Computed values

According to r2SCAN-D4//ωB97X-D3(BJ), the gas-phase dissociative electron attachment e⁻ + AlHCl2 → AlCl2⁻ + H (remark: not checked against measurements) has a minimum energy thermochemically required for the reaction at 0 K of 1.30 eV.
At the r2SCAN-D4//ωB97X-D3(BJ) level, the gas-phase dissociative electron attachment e⁻ + TaF2Cl3 → TaFCl3 + F⁻ (remark: not checked against measurements) shows a minimum energy thermochemically required for the reaction at 0 K of 2.44 eV.
According to scalar-relativistic r2SCAN, the Zn + Y system (two neutral atoms in free space) (lowest electronic state found, classical scattering by the repulsive part of the potential, by centre-of-mass energy) (remark: not checked against measurements) has a momentum transfer cross-section σ_mt at a collision energy of 100 eV of 4.09 Å², a momentum transfer cross-section σ_mt at a collision energy of 300 eV of 2.50 Å², a momentum transfer cross-section σ_mt at a collision energy of 1000 eV of 1.39 Å² and a momentum transfer cross-section σ_mt at a collision energy of 3000 eV of 0.739 Å².
At the CCSD(T)//ωB97X-D3(BJ) level, the gas-phase ion-pair formation e⁻ + TaCl2(OEt) → TaCl2⁻ + OEt⁺ (rearranged) + e⁻ (remark: not checked against measurements; a ground state's spin is unsure) shows a minimum energy thermochemically required for the reaction at 0 K of 9.91 eV.